Au1 Ni4 Sn3 (P4/mmm) (at the lattice parameters of Ni<sub>4</sub>AuGa<sub>3</sub>) was studied in PBEsol+DMFT, where its largest paramagnetic-state d-shell local moment at long times equals 0.023 Bohr magnetons, its largest instantaneous d-shell moment m<sub>inst</sub> equals 0.880 Bohr magnetons and its quasiparticle mass renormalisation equals 1.113.
TiCo2In (Fm-3m) was studied in PBEsol+DMFT, where its largest paramagnetic-state d-shell local moment at long times equals 0.475 Bohr magnetons, its largest instantaneous d-shell moment m<sub>inst</sub> equals 1.594 Bohr magnetons and its quasiparticle mass renormalisation equals 1.960.
Cu1 Ru3 (Pmmm) was studied in PBEsol+DMFT, where its largest paramagnetic-state d-shell local moment at long times equals 0.208 Bohr magnetons, its largest instantaneous d-shell moment m<sub>inst</sub> equals 1.601 Bohr magnetons and its quasiparticle mass renormalisation equals 1.250.
As3 Mo1 Ta1 W1 (R3) (at the lattice parameters of TaWMoP<sub>3</sub>) was studied in PBEsol+DMFT, where its largest paramagnetic-state d-shell local moment at long times equals 0.100 Bohr magnetons, its largest instantaneous d-shell moment m<sub>inst</sub> equals 1.737 Bohr magnetons and its quasiparticle mass renormalisation equals 1.054.